At the r²SCAN level, Mg3V2O8 in Cmce shows a m*_DOS (electrons) of 11 mₑ, a CB effective density of states at 300 K of 8.5e+20 per cm³, a CB1–CB2 separation of 0.00 eV, an effective hole mass of 4.3 mₑ, a valence-band density-of-states effective mass of 4.2 mₑ and a NV (300 K) of 2.2e+20 per cm³. According to r²SCAN, Y3Pd4As4 in Immm has a mean atomic volume of 18.8 A^3/atom. At the r²SCAN level, Ra2GdAg5S6 in C2/m shows an electron effective mass m* of 0.65 mₑ. According to r2SCAN+rVV10, KPaS2 in R-3m has a Drude plasma energy ħΩ_p of 1.25 eV, a Fermi-surface rms average of vF of 1.79 ×10⁵ m/s, a ρλ of 58.1 ×10⁻¹⁶ Ω m², a smallest principal plasma frequency of 0.22 eV, a maximum plasma energy ħω_p of 1.53 eV and a ρλ product along the best axis of 39.2 ×10⁻¹⁶ Ω m². According to r2SCAN+rVV10 shifted to the HSE06 gap, CsTl2AcCl6 in R3 has a long-wavelength refractive index of 1.78, an electronic contribution to the dielectric constant of 3.16, an index of refraction at 589 nm of 1.82, an optical birefringence (λ → ∞) of 0.020, a birefringence Δn at 589 nm of 0.022 and an Abbe value of 29. At the r²SCAN level, Ba4AgN in P21/c shows a Drude plasma energy ħΩ_p of 0.97 eV, a Fermi-surface rms average of vF of 1.77 ×10⁵ m/s, a ρλ of 98.7 ×10⁻¹⁶ Ω m², a smallest principal plasma frequency of 0.84 eV, a maximum plasma energy ħω_p of 1.04 eV and a ρλ product along the best axis of 86.0 ×10⁻¹⁶ Ω m². According to r²SCAN, Li4SnGeO6 in C2 has a band gap Eg neglecting spin-orbit coupling (r2SCAN) of 4.54 eV. According to r²SCAN, Ca8In2Sn in C2/m has an average net Bader charge per Ca atom of 1.18 e, an average net Bader charge per In atom of -3.20 e and an average net Bader charge per Sn atom of -3.07 e. According to r²SCAN, Sc3Pt2 in P-3m1 has a mean atomic volume of 20.3 A^3/atom. According to r2SCAN+U, Ag2NiO3 in P-3m1 has a first-neighbor distance r(Ni–O) of 2.05 Å and a first-neighbor distance r(Ag–O) of 2.30 Å. At the r2SCAN+U level, KV4O10 in Cmcm shows an optical absorption per unit volume of a small spherical particle in water between 400 and 700 nm of 3.2 μm²/μm³ and an optical absorption per unit volume of a small spherical particle in water between 700 and 1350 nm of 3.9 μm²/μm³. According to r²SCAN, Pt4AgZn5 in P4/mmm has an optical absorption per unit volume of a small spherical particle in water between 400 and 700 nm of 22 μm²/μm³ and an optical absorption per unit volume of a small spherical particle in water between 700 and 1350 nm of 4.9 μm²/μm³.